Within HSE06, Ti_Si-F_i in 4H-SiC (P63mc) (4H polytype, charge 0, spin 1/2, on the quasi-cubic site of Si, about Cs symmetry, nucleus: C with 4 Si at 1.91 to 1.99 Å and 1 Ti at 2.20 Å, 2.2 Å from the atom with the most spin) (remark: this charge is never the stable one) is found to have a smallest-magnitude principal component of the carbon-13 HFC tensor of 1.23 MHz, a middle principal component of the carbon-13 HFC tensor (ordered by magnitude) of -10.4 MHz, a ¹³C hyperfine principal value Azz (largest in magnitude) of -13.9 MHz and a core-polarization contribution to the ¹³C isotropic hyperfine coupling constant of -3.61 MHz.